Simulation summary

| Crystal | Case | Theory | Remark | Si-29 contact hyperfine constant [MHz] | Silicon-29 dipolar hyperfine coupling constant (A∥ − A<sub>iso</sub>)/2 [MHz] |
|---|---|---|---|---|---|
| 4H-SiC | magnesium–nitrogen defect pair (Mg<sub>Si</sub>–N<sub>C</sub>), 4H polytype, charge +1, spin 1, on the hexagonal site of C and the quasi-cubic site of Si, about Cs symmetry, nucleus: Si with 4 C at 1.85 to 1.88 Å, 1.85 Å from the atom with the most spin, mean of 2 alike, the higher in isotropic coupling's size of 2 such | HSE06 hybrid DFT | the isotropic part lacks core polarization | 13.6 | 0.22 |
| Si | gallium–chromium defect pair (Ga<sub>Si</sub>–Cr<sub>i</sub>), charge +1, spin 2, about Cs symmetry, nucleus: Si with 4 Si at 2.33 to 2.42 Å and 1 Cr at 2.52 Å, 2.52 Å from the atom with the most spin, mean of 2 alike | HSE06 hybrid DFT | the isotropic part lacks core polarization | 7.73 | 0.97 |